Relaxed structures from a DFT study of CH3CHOH adsorbed on Ru(0001) precovered with 0.6 cymene per nm²

They can include metastable forms and reference structures, such as a clean host or a free molecule. Learned potentials proposed many of the starting structures, and made any amorphous part.

A slab (C12H19ORu100), relaxed in rev-vdW-DF2 with the first 50 atoms held:
132
Lattice="13.5531 0 0 -6.7765 11.7373 0 0 0 25" pbc="T T F"
Ru 0 1.565 6
Ru 2.711 1.565 6
Ru 5.421 1.565 6
Ru 8.132 1.565 6
Ru 10.842 1.565 6
Ru -1.355 3.912 6
Ru 1.355 3.912 6
Ru 4.066 3.912 6
Ru 6.777 3.912 6
Ru 9.487 3.912 6
Ru -2.711 6.26 6
Ru 0 6.26 6
Ru 2.711 6.26 6
Ru 5.421 6.26 6
Ru 8.132 6.26 6
Ru -4.066 8.607 6
Ru -1.355 8.607 6
Ru 1.355 8.607 6
Ru 4.066 8.607 6
Ru 6.776 8.607 6
Ru -5.421 10.955 6
Ru -2.711 10.955 6
Ru 0 10.955 6
Ru 2.711 10.955 6
Ru 5.421 10.955 6
Ru 1.355 0.782 8.138
Ru 4.066 0.782 8.138
Ru 6.777 0.782 8.138
Ru 9.487 0.782 8.138
Ru 12.198 0.782 8.138
Ru 0 3.13 8.138
Ru 2.711 3.13 8.138
Ru 5.421 3.13 8.138
Ru 8.132 3.13 8.138
Ru 10.843 3.13 8.138
Ru -1.355 5.477 8.138
Ru 1.355 5.477 8.138
Ru 4.066 5.477 8.138
Ru 6.777 5.477 8.138
Ru 9.487 5.477 8.138
Ru -2.711 7.825 8.138
Ru 0 7.825 8.138
Ru 2.711 7.825 8.138
Ru 5.421 7.825 8.138
Ru 8.132 7.825 8.138
Ru -4.066 10.172 8.138
Ru -1.355 10.172 8.138
Ru 1.355 10.172 8.138
Ru 4.066 10.172 8.138
Ru 6.777 10.172 8.138
Ru 0.006 1.569 10.274
Ru 2.713 1.565 10.268
Ru 5.423 1.561 10.279
Ru 8.131 1.57 10.3
Ru 10.839 1.566 10.266
Ru -1.356 3.911 10.277
Ru 1.358 3.912 10.273
Ru 4.069 3.913 10.279
Ru 6.774 3.916 10.255
Ru 9.482 3.918 10.268
Ru -2.711 6.259 10.285
Ru -0.002 6.256 10.273
Ru 2.706 6.259 10.285
Ru 5.421 6.259 10.279
Ru 8.133 6.255 10.277
Ru -4.069 8.61 10.28
Ru -1.361 8.605 10.273
Ru 1.357 8.608 10.274
Ru 4.072 8.611 10.256
Ru 6.772 8.609 10.261
Ru 2.718 10.946 10.27
Ru 5.416 10.95 10.259
Ru -5.423 10.958 10.272
Ru -2.716 10.952 10.274
Ru -0.001 10.95 10.29
Ru 6.76 0.735 12.349
Ru 1.355 0.784 12.339
Ru 4.03 0.763 12.335
Ru 12.245 0.809 12.308
Ru -0.001 3.13 12.344
Ru 2.673 3.126 12.332
Ru 10.884 3.134 12.332
Ru -1.358 5.47 12.341
Ru 1.362 5.48 12.34
Ru -2.717 7.827 12.34
Ru -0.005 7.819 12.337
Ru 2.711 7.81 12.325
Ru 5.413 7.883 12.324
Ru 8.139 7.866 12.33
Ru -1.367 10.145 12.334
Ru 1.322 10.141 12.33
Ru -4.076 10.171 12.338
Ru 6.786 10.179 12.334
Ru 9.517 0.772 12.356
Ru 5.391 3.112 12.392
Ru 8.136 3.134 12.366
Ru 4.033 5.51 12.355
Ru 6.766 5.543 12.415
Ru 9.533 5.496 12.352
Ru 4.053 10.198 12.422
H 6.81 0.482 14.401
C 7.957 4.67 14.43
C 5.523 4.932 14.42
O 9.984 0.398 14.522
H 10.775 0.988 14.546
C 7.825 3.226 14.506
C 3.704 10.723 14.469
H 4.237 0.972 14.603
C 6.496 2.641 14.621
C 5.358 3.496 14.56
C 6.82 5.553 14.56
H 8.94 5.088 14.704
H 4.648 5.55 14.691
H 1.679 9.953 14.767
H 8.665 2.68 14.938
H 4.398 3.147 14.941
H 7.897 7.383 15.006
H 6.122 7.543 15.049
H 4.679 10.714 14.983
C 6.368 1.22 15.153
H 2.982 8.847 15.245
C 2.687 9.906 15.234
C 6.961 6.866 15.285
C 4.94 0.769 15.44
H -1.862 11.423 15.619
H 8.297 1.106 16.218
H 4.535 1.281 16.329
H 2.584 10.265 16.275
C 7.223 1.01 16.417
H 6.975 6.7 16.378
H 7.048 0 16.814
H 6.932 1.741 17.189

A slab (C12H19ORu100), relaxed in rev-vdW-DF2 with the first 50 atoms held:
132
Lattice="13.5531 0 0 -6.7765 11.7373 0 0 0 25" pbc="T T F"
Ru 0 1.565 6
Ru 2.711 1.565 6
Ru 5.421 1.565 6
Ru 8.132 1.565 6
Ru 10.842 1.565 6
Ru -1.355 3.912 6
Ru 1.355 3.912 6
Ru 4.066 3.912 6
Ru 6.777 3.912 6
Ru 9.487 3.912 6
Ru -2.711 6.26 6
Ru 0 6.26 6
Ru 2.711 6.26 6
Ru 5.421 6.26 6
Ru 8.132 6.26 6
Ru -4.066 8.607 6
Ru -1.355 8.607 6
Ru 1.355 8.607 6
Ru 4.066 8.607 6
Ru 6.776 8.607 6
Ru -5.421 10.955 6
Ru -2.711 10.955 6
Ru 0 10.955 6
Ru 2.711 10.955 6
Ru 5.421 10.955 6
Ru 1.355 0.782 8.138
Ru 4.066 0.782 8.138
Ru 6.777 0.782 8.138
Ru 9.487 0.782 8.138
Ru 12.198 0.782 8.138
Ru 0 3.13 8.138
Ru 2.711 3.13 8.138
Ru 5.421 3.13 8.138
Ru 8.132 3.13 8.138
Ru 10.843 3.13 8.138
Ru -1.355 5.477 8.138
Ru 1.355 5.477 8.138
Ru 4.066 5.477 8.138
Ru 6.777 5.477 8.138
Ru 9.487 5.477 8.138
Ru -2.711 7.825 8.138
Ru 0 7.825 8.138
Ru 2.711 7.825 8.138
Ru 5.421 7.825 8.138
Ru 8.132 7.825 8.138
Ru -4.066 10.172 8.138
Ru -1.355 10.172 8.138
Ru 1.355 10.172 8.138
Ru 4.066 10.172 8.138
Ru 6.777 10.172 8.138
Ru -0.004 1.57 10.281
Ru 2.706 1.568 10.281
Ru 5.42 1.56 10.278
Ru 8.128 1.569 10.28
Ru 10.841 1.566 10.278
Ru -1.356 3.917 10.275
Ru 1.352 3.917 10.274
Ru 4.06 3.913 10.273
Ru 6.778 3.911 10.281
Ru 9.486 3.91 10.273
Ru -2.708 6.26 10.283
Ru 0.001 6.263 10.28
Ru 2.714 6.26 10.266
Ru 5.415 6.26 10.258
Ru 8.127 6.257 10.269
Ru -4.061 8.611 10.278
Ru -1.358 8.611 10.275
Ru 1.353 8.607 10.265
Ru 4.069 8.601 10.257
Ru 6.765 8.6 10.264
Ru -5.422 10.96 10.3
Ru -2.711 10.956 10.253
Ru -0.005 10.959 10.273
Ru 2.708 10.958 10.278
Ru 5.42 10.957 10.27
Ru 9.491 0.777 12.343
Ru 12.173 0.797 12.337
Ru 8.124 3.136 12.343
Ru 10.844 3.128 12.339
Ru -0.018 3.151 12.335
Ru 2.712 3.18 12.335
Ru 5.432 3.167 12.329
Ru -1.349 5.482 12.342
Ru 1.356 5.482 12.341
Ru 4.067 5.481 12.334
Ru 6.783 5.461 12.329
Ru 9.484 5.481 12.337
Ru 0.039 7.795 12.331
Ru 2.709 7.819 12.332
Ru 8.148 7.787 12.314
Ru 1.399 10.156 12.323
Ru 4.029 10.201 12.315
Ru 1.308 0.824 12.355
Ru 4.069 0.821 12.388
Ru 6.819 0.798 12.357
Ru -2.709 7.773 12.351
Ru 5.428 7.845 12.409
Ru -4.066 10.173 12.358
Ru -1.303 10.152 12.423
Ru 6.751 10.156 12.355
H 1.053 0.893 14.383
C 5.897 8.295 14.444
C -2.646 9.551 14.429
C -1.223 11.542 14.421
O 6.389 9.703 14.523
C -3.841 10.374 14.504
C 3.078 0.079 14.624
C 4.382 0.653 14.559
H 2.751 2.873 14.629
C -1.319 10.107 14.567
H 5.601 10.284 14.636
H 6.52 0.265 14.692
H 6.798 7.719 14.725
H -2.765 8.488 14.699
H 4.547 1.659 14.944
H -4.736 9.909 14.92
H -0.254 8.273 15.017
C 1.905 0.894 15.148
H 0.756 9.742 15.062
H 3.906 8.674 15.232
C -0.246 9.342 15.294
C 2.222 2.354 15.457
H 4.511 7.028 15.488
C 4.807 8.086 15.475
H 1.292 2.912 15.637
H -5.918 10.987 16.184
C 1.265 0.246 16.39
H 2.859 2.439 16.353
H -0.4 9.413 16.387
H 5.158 8.367 16.486
H 0.443 0.881 16.752
H 2.015 0.162 17.194

A slab (C12H19ORu100), relaxed in rev-vdW-DF2 with the first 50 atoms held:
132
Lattice="13.5531 0 0 -6.7765 11.7373 0 0 0 25" pbc="T T F"
Ru 0 1.565 6
Ru 2.711 1.565 6
Ru 5.421 1.565 6
Ru 8.132 1.565 6
Ru 10.842 1.565 6
Ru -1.355 3.912 6
Ru 1.355 3.912 6
Ru 4.066 3.912 6
Ru 6.777 3.912 6
Ru 9.487 3.912 6
Ru -2.711 6.26 6
Ru 0 6.26 6
Ru 2.711 6.26 6
Ru 5.421 6.26 6
Ru 8.132 6.26 6
Ru -4.066 8.607 6
Ru -1.355 8.607 6
Ru 1.355 8.607 6
Ru 4.066 8.607 6
Ru 6.776 8.607 6
Ru -5.421 10.955 6
Ru -2.711 10.955 6
Ru 0 10.955 6
Ru 2.711 10.955 6
Ru 5.421 10.955 6
Ru 1.355 0.782 8.138
Ru 4.066 0.782 8.138
Ru 6.777 0.782 8.138
Ru 9.487 0.782 8.138
Ru 12.198 0.782 8.138
Ru 0 3.13 8.138
Ru 2.711 3.13 8.138
Ru 5.421 3.13 8.138
Ru 8.132 3.13 8.138
Ru 10.843 3.13 8.138
Ru -1.355 5.477 8.138
Ru 1.355 5.477 8.138
Ru 4.066 5.477 8.138
Ru 6.777 5.477 8.138
Ru 9.487 5.477 8.138
Ru -2.711 7.825 8.138
Ru 0 7.825 8.138
Ru 2.711 7.825 8.138
Ru 5.421 7.825 8.138
Ru 8.132 7.825 8.138
Ru -4.066 10.172 8.138
Ru -1.355 10.172 8.138
Ru 1.355 10.172 8.138
Ru 4.066 10.172 8.138
Ru 6.777 10.172 8.138
Ru 2.707 1.565 10.246
Ru 6.773 3.914 10.249
Ru 0.013 1.557 10.261
Ru 5.423 1.567 10.28
Ru 8.127 1.563 10.28
Ru 10.837 1.561 10.272
Ru -1.357 3.914 10.281
Ru 1.355 3.913 10.275
Ru 4.064 3.912 10.279
Ru 9.484 3.914 10.278
Ru -2.712 6.262 10.285
Ru -0.004 6.264 10.27
Ru 2.702 6.262 10.286
Ru 5.42 6.262 10.276
Ru 8.131 6.253 10.276
Ru -4.069 8.607 10.276
Ru -1.358 8.609 10.274
Ru 1.352 8.61 10.277
Ru 4.063 8.609 10.276
Ru 6.769 8.603 10.269
Ru -5.419 10.962 10.268
Ru -2.714 10.956 10.273
Ru -0.003 10.953 10.286
Ru 2.709 10.956 10.274
Ru 5.421 10.953 10.273
Ru 9.502 0.746 12.331
Ru 4.016 0.762 12.329
Ru 2.696 3.117 12.32
Ru 10.852 3.134 12.319
Ru -1.361 5.489 12.337
Ru 1.338 5.488 12.333
Ru -2.725 7.83 12.339
Ru -0.003 7.828 12.342
Ru 2.7 7.844 12.334
Ru 5.416 7.867 12.332
Ru 8.142 7.861 12.331
Ru 6.78 10.122 12.324
Ru -4.06 10.173 12.339
Ru -1.364 10.18 12.342
Ru 1.36 10.173 12.344
Ru 4.056 10.16 12.34
Ru 6.772 0.733 12.354
Ru 1.317 0.785 12.422
Ru 12.207 0.776 12.357
Ru 5.39 3.109 12.368
Ru 8.171 3.102 12.41
Ru 0 3.156 12.358
Ru 4.016 5.496 12.359
Ru 6.777 5.514 12.365
Ru 9.531 5.496 12.357
H 12.601 0.796 14.231
C 0.185 1.062 14.217
H 3.686 5.676 14.233
C 6.899 2.462 14.417
C 8.124 4.575 14.408
O 0.1 2.515 14.52
C 5.638 3.175 14.53
C 6.881 5.316 14.532
C 8.169 3.138 14.552
C 5.628 4.614 14.623
H 6.877 1.394 14.693
H 1.015 2.814 14.725
H 9.042 5.127 14.677
H 4.803 2.611 14.943
H 6.955 6.326 14.934
H 9.381 1.408 15.032
H 10.277 2.953 15.017
C 4.379 5.341 15.101
H 5.186 7.381 15.167
C 9.312 2.482 15.28
H 3.077 3.6 15.328
H -6.178 10.968 15.28
C 0.716 0.313 15.433
H 1.789 0.511 15.575
C 4.662 6.663 15.818
C 3.433 4.458 15.921
H 3.711 7.133 16.107
H 2.551 5.043 16.219
H 0.167 0.61 16.345
H 9.175 2.573 16.373
H 5.262 6.499 16.727
H 3.929 4.079 16.828

A slab (C12H19ORu100), relaxed in rev-vdW-DF2 with the first 50 atoms held:
132
Lattice="13.5531 0 0 -6.7765 11.7373 0 0 0 25" pbc="T T F"
Ru 0 1.565 6
Ru 2.711 1.565 6
Ru 5.421 1.565 6
Ru 8.132 1.565 6
Ru 10.842 1.565 6
Ru -1.355 3.912 6
Ru 1.355 3.912 6
Ru 4.066 3.912 6
Ru 6.777 3.912 6
Ru 9.487 3.912 6
Ru -2.711 6.26 6
Ru 0 6.26 6
Ru 2.711 6.26 6
Ru 5.421 6.26 6
Ru 8.132 6.26 6
Ru -4.066 8.607 6
Ru -1.355 8.607 6
Ru 1.355 8.607 6
Ru 4.066 8.607 6
Ru 6.776 8.607 6
Ru -5.421 10.955 6
Ru -2.711 10.955 6
Ru 0 10.955 6
Ru 2.711 10.955 6
Ru 5.421 10.955 6
Ru 1.355 0.782 8.138
Ru 4.066 0.782 8.138
Ru 6.777 0.782 8.138
Ru 9.487 0.782 8.138
Ru 12.198 0.782 8.138
Ru 0 3.13 8.138
Ru 2.711 3.13 8.138
Ru 5.421 3.13 8.138
Ru 8.132 3.13 8.138
Ru 10.843 3.13 8.138
Ru -1.355 5.477 8.138
Ru 1.355 5.477 8.138
Ru 4.066 5.477 8.138
Ru 6.777 5.477 8.138
Ru 9.487 5.477 8.138
Ru -2.711 7.825 8.138
Ru 0 7.825 8.138
Ru 2.711 7.825 8.138
Ru 5.421 7.825 8.138
Ru 8.132 7.825 8.138
Ru -4.066 10.172 8.138
Ru -1.355 10.172 8.138
Ru 1.355 10.172 8.138
Ru 4.066 10.172 8.138
Ru 6.777 10.172 8.138
Ru 0.001 1.563 10.283
Ru 2.715 1.562 10.282
Ru 5.421 1.562 10.25
Ru 8.138 1.566 10.277
Ru 10.842 1.564 10.275
Ru -1.355 3.913 10.273
Ru 1.351 3.917 10.275
Ru 4.063 3.91 10.271
Ru 6.78 3.913 10.277
Ru 9.493 3.915 10.285
Ru -2.713 6.262 10.28
Ru -0.004 6.257 10.261
Ru 2.7 6.261 10.269
Ru 5.426 6.26 10.28
Ru 8.13 6.261 10.278
Ru -4.069 8.605 10.275
Ru -1.355 8.613 10.283
Ru 1.355 8.608 10.271
Ru 4.066 8.608 10.275
Ru 6.771 8.608 10.271
Ru -5.424 10.955 10.266
Ru -2.707 10.956 10.277
Ru -0.005 10.963 10.28
Ru 2.713 10.965 10.265
Ru 5.423 10.954 10.272
Ru 1.312 0.775 12.337
Ru 9.529 0.757 12.333
Ru 12.197 0.787 12.342
Ru -0.003 3.122 12.337
Ru 2.673 3.109 12.33
Ru 5.434 3.145 12.345
Ru 10.866 3.128 12.338
Ru -1.356 5.476 12.336
Ru 6.79 5.519 12.332
Ru 9.497 5.495 12.337
Ru -2.713 7.816 12.335
Ru -0.014 7.843 12.328
Ru 5.436 7.839 12.339
Ru 8.129 7.813 12.34
Ru 2.72 7.87 12.316
Ru -4.1 10.143 12.333
Ru 1.38 10.152 12.329
Ru 4.065 10.179 12.345
Ru 6.758 10.166 12.335
Ru 4.027 0.741 12.439
Ru 6.805 0.77 12.381
Ru 8.182 3.155 12.357
Ru 1.381 5.492 12.404
Ru 4.046 5.5 12.356
Ru -1.344 10.126 12.351
C 4.123 2.268 14.367
H 8.274 3.541 14.43
C 1.995 5.755 14.44
C 5.156 0.054 14.466
C 6.476 0.662 14.545
C 5.422 2.912 14.483
O 3.477 5.491 14.509
H -4.033 10.049 14.524
C 3.953 0.842 14.585
C 6.602 2.084 14.582
H 3.259 2.904 14.624
H 1.876 6.82 14.712
H -1.676 10.728 14.745
H 1.825 0.729 14.793
H 3.918 6.3 14.842
H 5.454 3.911 14.926
H 7.289 0.056 14.954
C 7.875 2.703 15.078
H 8.677 1.967 15.21
H 1.335 3.823 15.222
C 2.723 0.367 15.352
C 1.3 4.894 15.475
H 0.237 5.177 15.516
C -4.158 10.593 15.491
H -5.146 10.304 15.874
H 7.691 3.223 16.036
H -3.388 10.19 16.169
H 1.742 5.041 16.479
C 2.69 1.014 16.748
H 2.681 2.112 16.692
H 1.79 0.695 17.295
H 3.573 0.709 17.333
